Simulation summary

NaHg (space group #63), (001) face, 10.7 Å thick
functional: PBE
N(E) within ~0.2 eV of E_F: 0.368 states/eV per atom

InAlNSb (space group #156), neutral interstitial H (H_i), periodic cell with 36 atoms
functional: PBE
largest host-atom relaxation distance: 0.598 Å

Sc2InGaO6 (space group #146)
functional: MACE-MPA-0+D3(BJ) (machine-learned potential)
Voigt–Reuss–Hill shear modulus: 73.52 GPa
modulus of elasticity (Hill average): 192.7 GPa
Γ-point frequency of the computational cell's topmost phonon branch: 631.0 cm^-1
ΔE_mix vs. R32 ScInO3 and R32 ScGaO3: 0.449 meV/atom
VRH Poisson's ratio: 0.310
polycrystalline longitudinal sound velocity: 7.080 km s⁻¹

vulcanite (CuTe) (space group Pmmn), neutral Cu vacancy, 32-atom cell, Cu-rich
functional: PBE+D3(BJ)
energy of formation: 0.37 eV